DFT results

crystal  space group  case  theory  K_0 [GPa]  measured
BaZn2 intermetallic  Imma  -  r2SCAN meta-GGA  31  -
elemental bromine  P2_1/c  -  rev-vdW-DF2  14  Br (solid, Cmce): bulk modulus 14.3 GPa
BaLaPt intermetallic  P4/nmm  -  PET-MAD-S 1.6 (machine-learned potential)  38  -
ScTiMn2 intermetallic  P4/mmm  -  PET-OMat-S (machine-learned potential)  103  -
ZrAl6 intermetallic  Fm-3m  -  DFT (PBEsol)  89  -
Ag3Cu3Ga2 intermetallic  Pmmm  -  r2SCAN meta-GGA  118  -
CaPt2Al intermetallic  P4/mmm  -  DFT (PBEsol)  126  -
hafnium tin oxide (Hf2SnO)  Cc  -  r2SCAN meta-GGA  135  -
hafnium aluminum gallium nitride (Hf6AlGa2N3)  C2/m  -  DFT (PBEsol)  163  -
CaRh3Ge2  P6/mmm  -  HISS  159  -
CoNi2Sn8  P-1  -  r2SCAN meta-GGA  78  -
Fe2P-type Pt2Ge  P-62m  -  HSE06 hybrid DFT  210  -
magnesium scandium sulfide (MgSc3S)  Cmcm  -  SevenNet-l3i5 (machine-learned potential)  78  -
Mg5NiIn  P4/mmm  -  GAM  48  -
In3CuAs2Se2  P-4m2  -  PET-MAD-S 1.6 (machine-learned potential)  57  -
ordered Ba0.5Sr0.5SnSe2  P2/m  -  PET-MAD-S 1.6 (machine-learned potential)  45  -
TiNb2Cd intermetallic  P4_2/mmc  -  PET-OMat-S (machine-learned potential)  125  -
La3Cu2Sn4 intermetallic  C2/m  -  DFT (PBEsol)  69  -
PuTl3 intermetallic  Pm-3m  -  DFT (PBEsol)  57  -
zirconium carbide (Zr6C)  P-31m  -  HSE06 hybrid DFT  107  -
YZr4Mn5 intermetallic  P4/mmm  -  PET-OMat-S (machine-learned potential)  119  -
CrVO4-type gallium(III) phosphate  -  -  DFT (PBEsol)  114  -
sodium tin hydride (NaSnH)  P2_1/m  -  r2SCAN meta-GGA  21  -
nickel indium tin antimonide (Ni4InSn2Sb)  Pmm2  -  r2SCAN meta-GGA  120  -
V3In  Cmcm  -  r2SCAN meta-GGA  142  -
MnPd2Pt9 intermetallic  P4/mmm  -  MACE-MPA-0 (machine-learned potential)  230  -
AsNi2GaO6  R3  -  DFT (PBEsol)  202  -
PbSbAsO6  P312  lattice fixed to that of BaSbAsO6  DFT (PBEsol)  83  -
WNb5Al2 intermetallic  P-4m2  -  PET-OMat-S (machine-learned potential)  160  -
Zn3Hg3SSe5  P3m1  -  DFT (PBEsol)  57  -
Hf2NbMn3 intermetallic  R-3m  -  DFT (PBEsol)  184  -
beryllium cadmium sulfide (Be4CdS5)  P3m1  -  SevenNet-0 (machine-learned potential)  76  -